Formula  Functional  Remark  Step-foot site energy referenced to the terrace [eV]
Pd monomer at a close-packed step on W(110)  GGA-PBEsol  -  -0.297
single Ru adatom at an A step (with a square microfacet) of Ni(111)  RPBE  -  -1.041
isolated Ru adatom at the B-type step of Ru(0001), triangular microfacet, with every third step-edge site occupied by Bi  r²SCAN+rVV10  the adatom is metastable, as it's lower once it enters or rearranges the surface; the program warned about an electronic state; functionals disagree on its spin; the slab's magnetism may be an artefact; the added element's arrangement is assumed  -0.667
isolated Cu adatom at an Ti-alloyed A-type step edge on Cu(111) (Ti in alternate edge sites)  RPBE  the added element's arrangement is assumed  -0.630